hexagonal close-packed lithium was studied in GGA-PBEsol, where its cell parameter a equals 3.053 Å, its length of lattice vector c equals 4.973 Å, its ρ equals 0.574 g/cm3, its mean nearest-neighbor separation equals 3.048 Å and its mean interatomic distance between lithium and its 12 nearest neighbouring atoms equals 3.051 Å. As measured, it has a = 3.111 Å (hexagonal) and a density of 0.544 g/cm³ (hcp, 78 K, X-ray diffraction). rocksalt niobium carbide (under 10 GPa pressure) was studied in r²SCAN, where its D(E) averaged from about 0.2 eV below to about 0.2 eV above EF equals 0.341 states/eV per atom, its average Fermi velocity equals 8.645 10⁵ m/s, its direction-averaged Drude plasma frequency equals 7.840 eV and its ρ × λ (directional average) equals 7.011 10⁻¹⁶ Ω m². 3C-silicon carbide (F-43m) (under biaxial strain of +2% in the (110) plane) was studied in GGA-PBEsol, where its CBM effective mass equals 0.29 m_e. In experiments on unstrained SiC (3C, F-43m), the electron mass is 0.32 m_e (conductivity). TiSb2 (I4/mcm) (+0.5% biaxial strain in the (001) plane) was studied in PET-OMat-S (machine-learned potential), where its E_strain equals 0.551 meV/atom and its mean in-plane stress σ∥ (positive = tensile) equals 0.761 GPa.